{"formula": "spinel-type K2Hg(CN)4", "expt.": "formation enthalpy = -32.2 kJ/mol", "xc": "r2SCAN0", "ΔEf [eV/atom]": -0.01}
{"formula": "Ce3Al", "sg": "P63/mmc", "expt.": "formation enthalpy = -22 kcal/mol (298 K)", "xc": "AM05", "ΔEf [eV/atom]": -0.13}
{"formula": "Li3NiCoMnO6", "sg": "C2", "xc": "vdW-DF2", "ΔEf [eV/atom]": -1.91}
{"formula": "CdI2-type MgI2", "expt.": "formation enthalpy = -86 kcal/mol (298 K)", "xc": "r²SCAN", "ΔEf [eV/atom]": -1.23}